Task: estimate the PBEsol on rescaled r2SCAN geometries result for a freestanding [001]-oriented nanowire, 0.95 nm in diameter, of tetragonal TiAl (space group P4/mmm) (indices of the four-atom cell, 18 atoms per repeat, as Al9Ti9) (remark: this method missed its lab check on elements' work functions).
Answer: workfunction ϕ 3.80 eV

Task: estimate the rev-vdW-DF2 result for an adlayer of acac on Al/Rh-terminated RhAl(110) (1.01 nm² cell, acac: acetylacetonate).
Answer: surface work function at 1.0 adsorbates/nm² 3.92 eV, mean Bader charge per adsorbate at 1.0 per nm² -0.97 e, surface work function at 2.0 adsorbates/nm² 3.48 eV, mean Bader charge per adsorbate at 2.0 per nm² -1.07 e, surface work function at 3.0 adsorbates/nm² 2.93 eV and mean Bader charge per adsorbate at 3.0 per nm² -1.03 e

Task: estimate the rev-vdW-DF2 result for an adlayer of EtCp on Ni-terminated δ-Ni2Si(100) (axes b < a < c) (1.05 nm² cell).
Answer: surface work function at 3.8 adsorbates/nm² 4.09 eV, mean Bader charge per adsorbate at 3.8 per nm² -0.37 e, surface work function at 4.8 adsorbates/nm² 4.07 eV and mean Bader charge per adsorbate at 4.8 per nm² -0.30 e

Q: What does rev-vdW-DF2//r2SCAN+rVV10 give for O adsorbed on clean Cu(111), coverage 27.3 nm⁻² (0.66 nm² slab cell) (remark: a rebuilt layer, which a real surface needn't reach; its electronic state is in doubt; r2SCAN+rVV10 missed its lab check on level shifts)?
A: The vacuum level relative to the Fermi level is 5.68 eV and the shift in work function (ΔΦ) caused by the surface modification is 0.62 eV.

Q: What does r2SCAN+rVV10 give for pseudomorphic V/Ru(0001) (coverage of 1 monolayer)?
A: The vacuum level relative to the Fermi level is 4.42 eV, the d_min(first layer–Ru_sub) is 2.56 Å, the mean Bader charge per first-layer atom is 0.40 e, the magnitude of the Hirshfeld spin population N↑ − N↓ per atom in the top layer is 1.81 μ_B and the d-band centre of the outermost atomic layer, referenced to the Fermi energy is 0.47 eV.

Q: What does PBEsol on rescaled r2SCAN geometries give for a freestanding [0001]-oriented nanowire, 0.48 nm in diameter, of hexagonal MoP (space group P-6m2) (wire stoichiometry Mo2P2, 4 atoms in the 1D unit cell) (remark: this method missed its lab check on elements' work functions; partly reconstructed from the ideal cut; counted from a Fermi level inside its gap)?
A: The workfunction ϕ is 3.84 eV.

Task: estimate the RPBE on rescaled r2SCAN geometries result for a freestanding [110]-oriented nanowire, 0.55 nm in diameter, of cubic CoSi (space group P2_13) (wire stoichiometry Co7Si7, 14 atoms in the 1D unit cell) (remark: this method missed its lab check on elements' work functions; partly reconstructed from the ideal cut).
Answer: workfunction ϕ 4.43 eV

Q: What does rev-vdW-DF2 give for a layer of Co adatoms on the Co(0001) surface (slab cell with a surface area of 0.85 nm²) (remark: lies above a mixture of thinner and denser layers in rev-vdW-DF2)?
A: The surface work function at 4.7 adsorbates/nm² is 4.49 eV, the mean Bader charge per adsorbate at 4.7 per nm² is 0.03 e, the surface work function at 7.1 adsorbates/nm² is 4.45 eV, the mean Bader charge per adsorbate at 7.1 per nm² is 0.02 e, the surface work function at 9.4 adsorbates/nm² is 4.64 eV and the mean Bader charge per adsorbate at 9.4 per nm² is 0.00 e.

Task: estimate the DFT-r2SCAN result for a free-standing 2.34 nm thick (001) film of TiSi2 (space group Fddd) (with a the shortest axis and c the longest, 11 atomic layers) (remark: this method missed its lab check on elements' work functions).
Answer: workfunction ϕ 3.59 eV

Q: What does PBEsol on rescaled r2SCAN geometries give for a freestanding 0.41 nm (111) film of cubic NiAl (space group Pm-3m) (5-layer slab, Al-terminated on both sides) (remark: this method missed its lab check on elements' work functions)?
A: The workfunction ϕ is 4.49 eV.

Q: What does rev-vdW-DF2 give for SiH3 adsorbed on Rh(211) (slab cell with a surface area of 1.07 nm²)?
A: The surface work function at 2.8 adsorbates/nm² is 5.00 eV and the mean Bader charge per adsorbate at 2.8 per nm² is 0.56 e.

Task: estimate the rev-vdW-DF2 result for an adsorbed layer of N(CH3)2 on Si-terminated TaSi2(10-12) (slab cell with a surface area of 1.53 nm²).
Answer: surface work function at 0.7 adsorbates/nm² 4.40 eV, mean Bader charge per adsorbate at 0.7 per nm² -0.72 e, surface work function at 1.3 adsorbates/nm² 3.96 eV, mean Bader charge per adsorbate at 1.3 per nm² -0.74 e, surface work function at 2.0 adsorbates/nm² 3.60 eV and mean Bader charge per adsorbate at 2.0 per nm² -0.75 e

Q: What does r2SCAN+rVV10 give for a coherently strained Rh film on bare MgO(100) (3 atomic layers thick)?
A: The vacuum level relative to the Fermi level is 4.92 eV, the d_min(first layer–O_sub) is 2.22 Å, the mean Bader charge per first-layer atom is -0.15 e, the magnitude of the Hirshfeld spin population N↑ − N↓ per atom in the top layer is 0.15 μ_B and the d-band centre of the outermost atomic layer, referenced to the Fermi energy is -1.55 eV.

Task: estimate the RPBE on rescaled r2SCAN geometries result for a freestanding 1.76 nm (11-20) film of hexagonal Ru (space group P6_3/mmc) (13-atomic-layer-thick film) (remark: this method missed its lab check on elements' work functions).
Answer: workfunction ϕ 4.22 eV

Task: estimate the rev-vdW-DF2 result for an adlayer of atomic Si on Si-terminated CoSi2(111) (1.12 nm² cell) (remark: lies above a mixture of thinner and denser layers in rev-vdW-DF2).
Answer: surface work function at 10.8 adsorbates/nm² 5.03 eV, mean Bader charge per adsorbate at 10.8 per nm² 0.08 e, surface work function at 13.5 adsorbates/nm² 5.05 eV and mean Bader charge per adsorbate at 13.5 per nm² 0.06 e

Task: estimate the rev-vdW-DF2 result for an adlayer of NO on Si-terminated NiSi2(111) (1.15 nm² cell) (remark: the surface itself rearranges; at best metastable in rev-vdW-DF2; lies above a mixture of thinner and denser layers in rev-vdW-DF2).
Answer: surface work function at 9.5 adsorbates/nm² 5.88 eV, mean Bader charge per adsorbate at 9.5 per nm² -2.05 e, surface work function at 11.3 adsorbates/nm² 5.99 eV, mean Bader charge per adsorbate at 11.3 per nm² -1.93 e, surface work function at 12.2 adsorbates/nm² 6.09 eV and mean Bader charge per adsorbate at 12.2 per nm² -1.81 e

Task: estimate the rev-vdW-DF2 result for an adsorption layer of NO on the molybdenum/nitrogen-terminated (001) facet of beta-phase Mo2N (slab cell with a surface area of 1.08 nm²) (remark: the surface itself rearranges).
Answer: surface work function at 13.9 adsorbates/nm² 6.42 eV, mean Bader charge per adsorbate at 13.9 per nm² -0.62 e, surface work function at 14.8 adsorbates/nm² 6.21 eV, mean Bader charge per adsorbate at 14.8 per nm² -0.60 e, surface work function at 16.7 adsorbates/nm² 6.13 eV and mean Bader charge per adsorbate at 16.7 per nm² -0.59 e

Q: What does rev-vdW-DF2 give for an adlayer of atomic N on Si-terminated hexagonal MoSi2(10-11) (1.07 nm² cell)?
A: The surface work function at 0.9 adsorbates/nm² is 5.14 eV and the mean Bader charge per adsorbate at 0.9 per nm² is -1.91 e.

Q: What does r2SCAN+rVV10 give for a full inhibitor layer of trichloro(propyl)silane (bound by Si(nPr)Cl3 → SiC3H7* + 3 Cl*) on clean (110) facet of Mo (supercell area 1.54 nm², surface density 2.0 molecules per nm²) (remark: the first product reacted further)?
A: The electronic work function (eWF) is 3.98 eV.

Q: What does rev-vdW-DF2 give for NO adsorbed on Ni(111) (slab cell with a surface area of 0.85 nm²)?
A: The surface work function at 1.2 adsorbates/nm² is 5.55 eV, the mean Bader charge per adsorbate at 1.2 per nm² is -0.53 e, the surface work function at 4.7 adsorbates/nm² is 6.05 eV, the mean Bader charge per adsorbate at 4.7 per nm² is -0.50 e, the surface work function at 7.1 adsorbates/nm² is 6.24 eV and the mean Bader charge per adsorbate at 7.1 per nm² is -0.48 e.

Task: estimate the DFT-r2SCAN result for a free-standing 0.85 nm thick (110) film of IrAl (space group Pm-3m) (4 atomic layers) (remark: this method missed its lab check on elements' work functions).
Answer: workfunction ϕ 5.14 eV

Q: What does DFT-r2SCAN give for a freestanding [100]-oriented nanowire, 0.65 nm in diameter, of cubic Al3Sc (space group Pm-3m) (wire stoichiometry Al6Sc2, 8 atoms in the 1D unit cell) (remark: this method missed its lab check on elements' work functions)?
A: The workfunction ϕ is 3.74 eV.

Task: estimate the r2SCAN+rVV10 result for pseudomorphic Rh/Mo(110) (2 atomic layers thick).
Answer: vacuum level relative to the Fermi level 5.06 eV, d_min(first layer–Mo_sub) 2.64 Å, mean Bader charge per first-layer atom -0.27 e, magnitude of the Hirshfeld spin population N↑ − N↓ per atom in the top layer 1.16 μ_B and d-band centre of the outermost atomic layer, referenced to the Fermi energy -1.75 eV

Task: estimate the DFT-r2SCAN result for a free-standing 1.36 nm thick (110) film of Ir (space group Fm-3m) (10 atomic layers) (remark: this method missed its lab check on elements' work functions).
Answer: workfunction ϕ 4.97 eV

Q: What does PBEsol on rescaled r2SCAN geometries give for a freestanding [111]-oriented nanowire, 0.94 nm in diameter, of cubic TiN (space group Fm-3m) (wire stoichiometry Ti27N27, 54 atoms in the 1D unit cell) (remark: this method missed its lab check on elements' work functions)?
A: The workfunction ϕ is 3.21 eV.

Q: What does r2SCAN+rVV10 give for initially unpassivated cubic TaN(100) with fluorine adsorbed to an areal density of 5.2 atoms/nm² (0.77 nm² slab cell) (remark: r2SCAN+rVV10's magnetism here may be an artefact; the starting surface has a lower form)?
A: The vacuum level relative to the Fermi level is 5.46 eV and the shift in work function (ΔΦ) caused by the surface modification is 2.34 eV.

Task: estimate the rev-vdW-DF2 result for an adlayer of cod on Si-terminated PtSi(011) (axes b < a < c) (1.58 nm² cell, cod: 1,5-cyclooctadiene).
Answer: surface work function at 3.2 adsorbates/nm² 3.88 eV and mean Bader charge per adsorbate at 3.2 per nm² -0.84 e

Q: What does rev-vdW-DF2 give for the Sc/Si-terminated ScSi(010) surface with a layer of adsorbed CH3O (lattice parameters c < a < b) (slab cell with a surface area of 1.16 nm²) (remark: the program warned about an electronic state)?
A: The surface work function at 4.3 adsorbates/nm² is 3.18 eV, the mean Bader charge per adsorbate at 4.3 per nm² is -0.70 e, the surface work function at 6.0 adsorbates/nm² is 3.65 eV, the mean Bader charge per adsorbate at 6.0 per nm² is -0.65 e, the surface work function at 6.9 adsorbates/nm² is 3.66 eV and the mean Bader charge per adsorbate at 6.9 per nm² is -0.66 e.

Q: What does r2SCAN+rVV10 give for pseudomorphic Ni on V(110) (2 monolayers) (remark: the slab's magnetism may be an artefact)?
A: The vacuum level relative to the Fermi level is 4.56 eV, the nearest-neighbor distance from the first layer to substrate V is 2.42 Å, the mean Bader charge per first-layer atom is -0.38 e, the magnitude of the Hirshfeld spin population N↑ − N↓ per atom in the top layer is 0.99 μ_B and the d-band centre of the outermost atomic layer, referenced to the Fermi energy is -1.87 eV.

Task: estimate the r2SCAN+rVV10 result for a full inhibitor layer of (diethylamino)trimethylsilane (bound by SiMe3(NEt2) → SiC7H18N* + ½ H2) on clean (110) facet of W (supercell area 1.48 nm², surface density 2.0 molecules per nm²).
Answer: electronic work function (eWF) 2.85 eV

Task: estimate the rev-vdW-DF2//r2SCAN+rVV10 result for Cl adsorbed on clean Al(111), coverage 1.2 nm⁻² (0.83 nm² slab cell) (remark: r2SCAN+rVV10 missed its lab check on level shifts).
Answer: vacuum level relative to the Fermi level 4.87 eV and shift in work function (ΔΦ) caused by the surface modification 0.62 eV

Q: What does r2SCAN+rVV10 give for pseudomorphic Cu/Ir(110) (coverage of 1 monolayer)?
A: The vacuum level relative to the Fermi level is 4.80 eV, the d_min(first layer–Ir_sub) is 2.54 Å, the mean Bader charge per first-layer atom is 0.23 e, the magnitude of the Hirshfeld spin population N↑ − N↓ per atom in the top layer is 0.00 μ_B and the d-band centre of the outermost atomic layer, referenced to the Fermi energy is -2.24 eV.